Computed values

According to DD-r²SCANH, selenium at the oxygen position (Se_O) in NaCl-type SrO (1 in 16) has a theoretical width of the largest electronic gap close to EF of 5.401 eV and a theoretical HOMO-LUMO gap of 5.401 eV. As measured, undoped SrO (Fm-3m) has a band gap of 5.8 eV.
According to LDA, the (110) surface of ZrCuGa [F-43m] (8.4 Å film) has a density of electronic states g(E) within roughly 0.2 eV on either side of the Fermi level of 0.668 states/eV per atom.
According to PBEsol+DMFT, Sr2CuO3 [Immm] has a largest local d moment surviving at long times in the paramagnet of 0.140 μ_B, a max. d-shell μ_inst of 0.760 μ_B and a QP mass enhancement of 1.607.
At the r2SCAN level, LaRh4Ge2 [P42/mnm] shows a cell length a of 7.793 Å and a cell parameter along the c axis of 3.873 Å.
According to r²SCAN+rVV10, scandium at the manganese position (Sc_Mn) in D019 Mn3Ge (1 in 18) has an energy of substitution of -0.6 eV.
According to rVV10, bismuth at the selenium position (Bi_Se) (site 3 of 4) in Ta3RuSe8 [Cm] (1 in 16) (remark: doubtful: it relaxed to a cell whose proportions differ from the given one's by over 8%) has an energy of substitution of 2.2 eV.
At the r2SCAN level, Sc substituting for Ta in ZnTa2O6 [P42/mnm] (1 in 8) shows a net spin magnetic moment per cell of 1.922 μ_B and a largest single-site spin moment (m_max) of 0.187 μ_B.
At the PBEsol level, a neutral vacant strontium site (Va_Sr) (site 1 of 2) in Sr3FeCu2O9 [P-3] (45-atom cell) shows a density of electronic states g(E) within roughly 0.4 eV on either side of the Fermi level of 0.637 states/eV per atom, a spin polarization near the Fermi level of -22.38 %, a net spin magnetic moment per cell of 13.47 μ_B and a largest single-site spin moment (m_max) of 2.266 μ_B.
At the HSE06 level, the SrMgZn2(11-20) surface [R-3m] (9.2 Å film) shows a density of electronic states g(E) within roughly 0.2 eV on either side of the Fermi level of 0.464 states/eV per atom.
According to r2SCAN, the LaCuNiGe2(100) surface [I-4m2] (8.3 Å film) has a mean NN distance of 2.488 Å, a slab thickness between the outermost nuclei of 6.657 Å and a closest atom–atom distance of 2.345 Å.
At the AM05 level, a neutral bismuth interstitial (Bi_i) in Sr2AuBiO6 [C2/m] (50-atom cell) shows a net spin magnetic moment per cell of 0.992 μ_B and a largest single-site spin moment (m_max) of 0.130 μ_B.
According to LDA, a (0001) film of TaNi3 (about 13 Å thick, with Cu for the outermost Ni) has a WF of 4.9 eV.
At the r2SCAN level, Au substituting for Rh in ZrRh3B [Pm-3m] (1 in 24) shows an energy of substitution of 2.7 eV.
According to PBEsol+DMFT, α-Sr2VO4 [I4/mmm] has a largest local d moment surviving at long times in the paramagnet of 0.690 μ_B, a max. d-shell μ_inst of 1.576 μ_B and a QP mass enhancement of 2.126.
At the HSEsol level, the Ti4Ga5Sn(110) surface [P4/m] (17.9 Å film) shows a density of electronic states g(E) within roughly 0.2 eV on either side of the Fermi level of 0.428 states/eV per atom.
At the SevenNet-0 (machine-learned potential) level, Fe7Ni [P4/mmm] shows a cell volume per atom of 12 A^3/atom.
At the PBEsol level, a (10-10) film of ordered Ba0.5Sr0.5 (about 11 Å thick, with Cs for the outermost Ba) shows a WF of 2.2 eV.
According to r2SCAN, Cd2HgSSeTe [C2] has a cell volume per atom of 30 A^3/atom.
According to PBEsol, neutral antisite cobalt on the nickel sublattice (Co_Ni) in Co2PtNi [P4/mmm] (32-atom cell) has a density of electronic states g(E) within roughly 0.4 eV on either side of the Fermi level of 1.168 states/eV per atom, a spin polarization near the Fermi level of -57.18 %, a net spin magnetic moment per cell of 37.97 μ_B and a largest single-site spin moment (m_max) of 1.772 μ_B.
According to PBEsol, a neutral Ga vacancy (site 7 of 7) in Ga7PAs6 [R3m] (42-atom cell, from the pure elements) (remark: doubtful) has a defect formation energy of 3.0 eV.
At the r2SCAN level, the Y2ZnGa3(11-20) surface [P3m1] (4.3 Å film) shows a surface energy γ of 1.3 J m⁻².
At the r2SCAN level, lead at the tin position (Pb_Sn) in hexagonal Ti3Sn (25% Pb) shows a cell length a of 5.903 Å, a cell parameter along the c axis of 4.763 Å, an average distance from the dopant site to its 12 nearest neighbors of 2.959 Å and an atomic volume change ΔΩ/Ω0 of 0.761 %.
At the r²SCAN+rVV10 level, CsRbAu2S4 [P4/m] shows a cell volume per atom of 27 A^3/atom.
According to r2SCAN, FrCsKNbO4 [I-4] has a theoretical energy band gap of 4.1 eV.
At the HSE06 level, neutral copper at an interstitial site (Cu_i) in BaSrGa4O8 [Imm2] (28-atom cell) shows a theoretical width of the largest electronic gap close to EF of 4.011 eV and a theoretical HOMO-LUMO gap of 0.000 eV.
According to optB88-vdW, the (101) surface of Nb4WSi3 [I4/mcm] (11.2 Å film) has a density of electronic states g(E) within roughly 0.2 eV on either side of the Fermi level of 0.550 states/eV per atom.
According to PBEsol, Cd2Hg2SeS3 [Cm] has a cell volume per atom of 26 A^3/atom.
According to r2SCAN, nickel at the cobalt position (Ni_Co) (12-fold site) in Ti4Co7Ge3Si3 [R3m] (1 in 14) has an energy of substitution of 0.0 eV.
According to r2SCAN, Y4Pd3Ge [Pmm2] has a density of electronic states g(E) within roughly 0.4 eV on either side of the Fermi level of 0.648 states/eV per atom.
According to r2SCAN, Nb substituting for Ga in Heusler Co2MnGa [Fm-3m] (1 in 8) has an energy of substitution of 0.1 eV.
At the r2SCAN level, Mg3Ti5BiO15 [P1] (middle pair) shows a theoretical width of the largest electronic gap close to EF of 1.324 eV and a theoretical HOMO-LUMO gap of 1.324 eV.
According to SG4, the Li2SrSe2(11-20) surface [P-3m1] (8.6 Å film) has a CBM depth below vacuum of 1.9 eV.